First-principles data

At the HSE06 on r2SCAN geometries level, an In atom (bonded to 5 O; 3.81 Å from the defect) at interstitial H (charge -1; as H on metal; nearest metals Zn at 1.6 Å, In at 1.9 Å, In at 3.1 Å, In at 3.3 Å and Zn at 3.5 Å) in amorphous In-Ga-Zn oxide (In:Ga:Zn = 2:1:3) (remark: such values missed their lab check, which had only other elements; a learned potential made the glass; usually not the lowest form at this charge) shows a quadrupole coupling C_Q of ¹¹⁵In of 219 MHz. According to HSE06 on r2SCAN geometries, an In atom (bonded to 4 O; to 5 O without the defect; 2.51 Å from the defect) at an O vacancy holding one H (charge +1; as H on metal; the missing O was bonded to 4 In; nearest metals In at 2.1 Å, In at 2.3 Å, In at 2.5 Å, In at 2.6 Å and Ga at 3.3 Å) in amorphous oxide with a metal composition of In:Ga:Zn = 4:1:1 (remark: such values missed their lab check, which had only other elements; a learned potential made the glass) has a quadrupole coupling C_Q of ¹¹⁵In of -277 MHz. According to LAK on r2SCAN geometries, an In atom (bonded to 6 O; 3.86 Å from the defect) at interstitial H (charge +1; as a hydroxyl; nearest metals Zn at 2.5 Å, In at 2.8 Å, In at 2.9 Å, In at 2.9 Å and In at 3.0 Å) in amorphous oxide with a metal composition of In:Ga:Zn = 10:1:1 (remark: such values missed their lab check, which had only other elements; a learned potential made the glass) has a quadrupole coupling C_Q of ¹¹⁵In of -258 MHz. According to LAK on r2SCAN geometries, an In atom (bonded to 6 O at 2.12 to 2.53 Å) in amorphous form of In<sub>2</sub>O<sub>3</sub> (defect-free, quenched sample 5) (remark: such values missed their lab check, which had only other elements; a learned potential made the glass) has a quadrupole coupling C_Q of ¹¹⁵In of -153 MHz. At the HSE06 on r2SCAN geometries level, an In atom (bonded to 5 O; to 4 O without the defect; 3.64 Å from the defect) at an O vacancy holding two H (charge +2; as one H on metal and a hydroxyl; the missing O was bonded to 2 In and 2 Zn; nearest metals Zn at 1.8 Å, In at 2.4 Å, In at 2.4 Å, Zn at 2.8 Å and Zn at 3.6 Å) in indium zinc oxide (amorphous, 1 In per 5 Zn) (remark: such values missed their lab check, which had only other elements; a learned potential made the glass) shows a quadrupole coupling C_Q of ¹¹⁵In of -244 MHz. According to r2SCAN meta-GGA, an In atom (with a share of the trapped electrons; neighbours O at 2.12, 2.18, 2.28 and 2.30 Å; nearest metal Zn at 2.86 Å; 1.71 Å from the defect) at an O vacancy with one H 2.4 Å away (charge -1; as H on metal; the missing O was bonded to 1 In and 3 Zn; the metals nearest to the vacant site are In at 1.7 Å, Zn at 1.8 Å, Zn at 2.0 Å, Zn at 2.3 Å and In at 3.3 Å) in indium zinc oxide (amorphous, 1 In per 3 Zn) (remark: such values missed their lab check, which had only other elements; a learned potential made the glass; it may ionize in a larger cell; metals trap two of the electrons, and in HSE06 such forms are almost never as stable as charge +1) has a quadrupole coupling C_Q of ¹¹⁵In of -250 MHz and a field-gradient asymmetry η of 0.89. According to HSE06 on r2SCAN geometries, an In atom (bonded to 6 O; 3.46 Å from the defect) at interstitial H (charge +1; as a hydroxyl; nearest metals Ga at 2.6 Å, In at 2.7 Å, In at 2.8 Å, In at 2.8 Å and Ga at 3.1 Å) in indium gallium oxide (amorphous, 2 In per 1 Ga) (remark: such values missed their lab check, which had only other elements; a learned potential made the glass) has a quadrupole coupling C_Q of ¹¹⁵In of 318 MHz. At the LAK on r2SCAN geometries level, an In atom (bonded to 6 O; 3.47 Å from the defect) at interstitial H (charge -1; as a hydroxyl; nearest metals Ga at 2.3 Å, Ga at 2.4 Å, In at 2.5 Å, Ga at 2.6 Å and In at 2.9 Å) in amorphous oxide with a metal composition of In:Ga:Zn = 1:2:1 (remark: such values missed their lab check, which had only other elements; a learned potential made the glass; metals trap two of the electrons, and in HSE06 such forms are almost never as stable as charge +1; includes a lasting rearrangement of the glass) shows a quadrupole coupling C_Q of ¹¹⁵In of 280 MHz. According to r2SCAN meta-GGA, an In atom (bonded to 5 O and 1 H; to 6 O without the defect; 2.30 Å from the defect) at interstitial H (charge -1; as H on metal; nearest metals In at 1.8 Å, In at 2.1 Å, In at 2.3 Å, In at 2.8 Å and In at 3.5 Å) in indium gallium oxide (amorphous, 3 In per 1 Ga) (remark: such values missed their lab check, which had only other elements; a learned potential made the glass; usually not the lowest form at this charge) has a quadrupole coupling C_Q of ¹¹⁵In of 166 MHz and a field-gradient asymmetry η of 0.22. According to r2SCAN meta-GGA, an In atom (bonded to 5 O; to 6 O without the defect; 2.44 Å from the defect) at an O vacancy (charge 0; the missing O was bonded to 2 In and 2 Zn; nearest metals Zn at 1.6 Å, In at 1.9 Å, In at 2.4 Å, Zn at 2.6 Å and Ga at 3.3 Å) in amorphous oxide with a metal composition of In:Ga:Zn = 1:1:2 (remark: such values missed their lab check, which had only other elements; a learned potential made the glass) has a quadrupole coupling C_Q of ¹¹⁵In of 141 MHz and a field-gradient asymmetry η of 0.26. At the LAK on r2SCAN geometries level, an In atom (bonded to 6 O; 3.64 Å from the defect) at an O vacancy with one H 3.7 Å away (charge +1; as H on metal; the missing O was bonded to 3 In and 1 Zn; the metals nearest to the vacant site are Zn at 1.6 Å, In at 2.1 Å, In at 2.6 Å, Zn at 3.0 Å and In at 3.0 Å) in amorphous In-Ga-Zn oxide (In:Ga:Zn = 5:1:3) (remark: such values missed their lab check, which had only other elements; a learned potential made the glass) shows a quadrupole coupling C_Q of ¹¹⁵In of 202 MHz. At the LAK on r2SCAN geometries level, an In atom (bonded to 6 O at 2.10 to 2.43 Å) in amorphous In-Ga oxide (In:Ga = 1:5) (defect-free, quenched sample 7) (remark: such values missed their lab check, which had only other elements; a learned potential made the glass) shows a quadrupole coupling C_Q of ¹¹⁵In of 210 MHz. According to r2SCAN meta-GGA, an In atom (bonded to 5 O; 3.42 Å from the defect) at interstitial H (charge -1; as H on metal; nearest metals Zn at 1.7 Å, Zn at 1.7 Å, Zn at 3.1 Å, Zn at 3.1 Å and Zn at 3.3 Å) in amorphous oxide with a metal composition of In:Ga:Zn = 1:3:6 (remark: such values missed their lab check, which had only other elements; a learned potential made the glass; usually not the lowest form at this charge; the sign means little, as η is near 1) has a quadrupole coupling C_Q of ¹¹⁵In of -183 MHz and a field-gradient asymmetry η of 0.91. At the r2SCAN meta-GGA level, an In atom (bonded to 6 O; to 5 O without the defect; 2.47 Å from the defect) at an O vacancy holding two H (charge +2; as one H on metal and a hydroxyl; the missing O was bonded to 1 In and 2 Ga; nearest metals Ga at 1.9 Å, In at 2.2 Å, Ga at 2.5 Å, Ga at 2.8 Å and Ga at 3.6 Å) in amorphous In-Ga oxide (In:Ga = 1:2) (remark: such values missed their lab check, which had only other elements; a learned potential made the glass) shows a quadrupole coupling C_Q of ¹¹⁵In of -204 MHz and a field-gradient asymmetry η of 0.89. At the r2SCAN meta-GGA level, an In atom (neighbours O at 2.03, 2.07, 2.15, 2.22 and 2.37 Å; nearest metal In at 3.24 Å; 2.33 Å from the defect) at an O vacancy (charge +2; the missing O was bonded to 3 In; nearest metals In at 2.3 Å, In at 2.7 Å, In at 2.8 Å, Zn at 2.9 Å and Zn at 3.0 Å) in indium zinc oxide (amorphous, 2 In per 1 Zn) (remark: such values missed their lab check, which had only other elements; a learned potential made the glass; includes a lasting rearrangement of the glass) shows a quadrupole coupling C_Q of ¹¹⁵In of -361 MHz and a field-gradient asymmetry η of 0.16. At the HSE06 on r2SCAN geometries level, an In atom (bonded to 5 O and 1 H; to 6 O without the defect; 1.86 Å from the defect) at interstitial H (charge -1; as H on metal; nearest metals Zn at 1.6 Å, In at 1.9 Å, In at 2.8 Å, Ga at 3.1 Å and In at 3.4 Å) in amorphous oxide with a metal composition of In:Ga:Zn = 3:2:1 (remark: such values missed their lab check, which had only other elements; a learned potential made the glass; usually not the lowest form at this charge; includes a lasting rearrangement of the glass) shows a quadrupole coupling C_Q of ¹¹⁵In of 251 MHz.